First-principles data

When cubic perovskite SrFeO3 (Pm-3m) is calculated with r2SCAN, the shear modulus is 105 GPa and the Young's modulus is 257 GPa.